First-principles data

We ran r2SCAN+U on Ni₂Cr₂Ge₂O₉ [P3̄c1, No. 165] and found that its average volume per atom is 9.7 Å3/atom.
We ran r2SCAN+U on CuZnVO₄ [C222₁, No. 20] and found that its average volume per atom is 13.7 Å3/atom.
When TiV₂Cu [P4/nmm, No. 129] is calculated with r2SCAN, the average volume per atom is 13.9 Å3/atom.
We ran phonons alone in PBEsol, with the spins held in order, at 300 K on CoNiPt [Cmcm, No. 63] and found that its ρph(300 K) is 3.70 μΩ-cm and its mean free path of conduction electrons at 300 K limited by lattice vibrations alone is 54.9 nm.
When KTi₂F₆ [Fm3̄m, No. 225] is calculated with r2SCAN, the total magnetic moment per atom is 0.33 μ_B/atom.
We ran r2SCAN on Li₂SrPbV₂O₈ [Pc, No. 7] and found that its shear modulus is 29 GPa and its modulus of elasticity is 73 GPa.
When TmGaSi [I4₁md, No. 109] is calculated with r2SCAN, the density ρ is 7.81 g/cm³, the formation energy with respect to competing phases is 6 meV per atom and the total density of states (TDOS) at EF is 0.14 per eV per atom.
We ran Boltzmann equation in PET-MAD, on a structure that the potential relaxed and DFT didn't on Cu2AgP6 [P21/c] (temperature: 300) and found that its directionally averaged lattice contribution to the thermal conductivity at 300 K (MLFF + BTE) is 0.72 W m⁻¹ K⁻¹, its lattice thermal conductivity along the most conductive direction at 300 K from the Boltzmann transport equation with a machine-learned potential is 0.87 W m⁻¹ K⁻¹, its lowest directional lattice thermal conductivity at 300 K from the Boltzmann transport equation with a machine-learning interatomic potential is 0.57 W m⁻¹ K⁻¹, its anisotropy factor κ_lat(max)/κ_lat(min) at T = 300 K from the BTE with MLIP force constants is 1.52, its MLIP-BTE average κ_lat at 300 K with no isotope scattering is 0.72 W m⁻¹ K⁻¹ and its average phonon linewidth-to-frequency ratio at 300 K from the Boltzmann transport equation with a machine-learned interatomic potential is 4.50 %.
When ordered W₀.₅Mo₀.₅SeS [P6̄m2, No. 187] is calculated with r2SCAN+rVV10, the shear modulus is 39 GPa and the modulus of elasticity is 95 GPa.
When CrWO₅ [P4/n, No. 85] is calculated with r2SCAN+U, the density ρ is 5.91 g/cm³ and the formation energy with respect to competing phases is 132 meV per atom.
When Y₂ZnAlSiAsO₂ [R3m, No. 160] is calculated with r2SCAN+rVV10, the shear modulus is 62 GPa and the modulus of elasticity is 154 GPa.
When ZnGaAlO₄ [Imma, No. 74] is calculated with HSE06, the computed smallest direct band-gap energy Eg,dir is 5.18 eV and the computed band gap including spin-orbit coupling is 5.10 eV.
When the (010) surface of BeGeN2 [Pmc21] is calculated with r2SCAN, the surface energy per unit area is 1.22 J m⁻².
We ran r2SCAN on Sc₂GeS₅ [Imm2, No. 44] and found that its average volume per atom is 21.8 Å3/atom.
We ran HSE06, on the structure from r2SCAN+rVV10, of the electrons alone, at long wavelengths on Ti(SeO₃)₂ [Pa3̄, No. 205] and found that its birefringence Δn calculated with HSE06 is 0.000 and its n (HSE06) is 1.963.
When CsRbKSb [F4̄3m, No. 216] is calculated with HSE06 with spin-orbit coupling where it matters, averaged at 300 K, the direction-averaged hole mass from HSE06 is 0.98 m_0.